| crystal | case | theory | remark | result |
|---|---|---|---|---|
| extra H atom at an interstitial site near the amorphous La2O3/amorphous HfO2 interface | 0.7 Å into the amorphous La2O3 from interface 1, bonded to 1 O at charge +1, bonded to 1 Hf + 2 La at charge -1 | DFT-r2SCAN | one site in one model; not converged with the cell's size; its depth differs with its charge; the same calculation in HSE06 missed its lab check | effective correlation energy U (charge 0) -3.26 eV |
| V_Si near the nitrided SiO2/4H-SiC interface on the polar faces | 0.6 Å into the 4H-SiC from interface 1, the Si face, (0001), of 4H-SiC against nitrided SiO2, at a site bonded to 3 C + 1 N | DFT-HSE06 | one site in one model; this method missed its lab check | effective correlation energy U (charge -3) 0.53 eV |
| Hf substituting for Si near the interface of orthorhombic-phase Hf0.5Zr0.5O2(100) on amorphous SiO2 | 1.2 Å into the amorphous SiO2 from interface 2, at a site bonded to 4 O | TASK | one site in one model; its rebonding leaves an atom further out short of a bond; involves a charge at which the stack's own anions bond to each other; the same calculation in HSE06 missed its lab check | effective correlation energy U (charge +1) -0.64 eV |
| Ga_Hf defect near the interface between amorphous HfO2 and the amorphous InGaZn4O7 beneath it | 1.2 Å into the amorphous HfO2 from interface 2, at a site bonded to 6 O | HISS | one site in one model; involves a charge at which the stack's own anions bond to each other; not converged with the cell's size; the same calculation in HSE06 missed its lab check | effective correlation energy U (charge 0) -0.45 eV |
| a Si vacancy near the interface of Si2N2O on Si(001) | 3.5 Å into the Si from interface 2, at a site bonded to 4 Si | TASK | one site in one model; a nearby site is lower; a lower state of another sort isn't counted; includes a wider rearrangement of the stack; the carrier is trapped on other atoms nearby; its rebonding leaves an atom further out short of a bond; not converged with the cell's size; the same calculation in HSE06 missed its lab check | effective correlation energy U (charge 0) 0.39 eV |
| Ta_Hf defect near the interface between amorphous HfO2 and the amorphous SiO2 beneath it | 0.1 Å into the amorphous HfO2 from interface 2, at a site bonded to 7 O | DFT-r2SCAN | one site in one model; includes a wider rearrangement of the stack; not converged with the cell's size; the same calculation in HSE06 missed its lab check | effective correlation energy U (charge -1) 0.78 eV; effective correlation energy U (charge -2) -0.13 eV; effective correlation energy U (charge -3) 0.77 eV |
| O vacancy near the a-Al2O3/ZnO(11-20) interface | 2.1 Å into the amorphous Al2O3 from interface 1, at a site bonded to 3 Al | DFT-HSE06 | one site in one model; not converged with the cell's size; a charge may be bound only by the small cell; a lower structure may be missing; this method missed its lab check | effective correlation energy U (charge +1) -1.27 eV |
| interstitial O near the interface of Al2SiO5 on GaN(0001) | 5.4 Å into the GaN from interface 2, the N face, (000-1), of GaN against Al2SiO5, bonded to 4 Ga at charge +2, bonded to 3 Ga at charge -2 | DFT-HSE06 | one site in one model; this method missed its lab check | effective correlation energy U (charge -1) -1.45 eV |